{"compound": "triclinic ordered Cs0.5K0.375Rb0.125CdSb0.5As0.5", "space_group": "P1, #1", "method": "hybrid DFT (HSE06)", "CsRbCd2SbAs–CsKCd2SbAs mixing energy (P1 endmembers as reference) [meV/atom]": -0.198}